{"formula": "cubic Si (silicon)", "sg": "Fd-3m", "case": "Si_i at the core of the undissociated screw dislocation, Burgers vector 1/2⟨110⟩, line along ⟨110⟩, core structure: glide set, reconstructed with a double period, one defect per 15.4 Å of line", "xc": "dielectric-dependent r2SCAN hybrid on r2SCAN geometries", "remark": "the same calculation in r2SCAN missed its lab check; may include the metastable core's own relaxation; the clean core has a lower form", "dislocation binding energy with the Fermi level at the middle of the band gap, positive if attractive, defect charge +2 in the bulk and 0 at the dislocation core [eV]": 2.57}
{"formula": "cubic GaAs (gallium(III) arsenide)", "sg": "F-43m", "case": "Zn in an interstitial site at the As core of the sessile vacancy-type Frank partial, Burgers vector 1/3⟨111⟩, line along ⟨110⟩, fault plane (111), lowest core structure found, one defect per 16.0 Å of line", "xc": "dielectric-dependent r2SCAN hybrid on r2SCAN geometries", "remark": "the same calculation in r2SCAN missed its lab check in Si", "dislocation binding energy with the Fermi level at the middle of the band gap, positive if attractive, defect charge +2 in the bulk and 0 at the dislocation core [eV]": 2.37}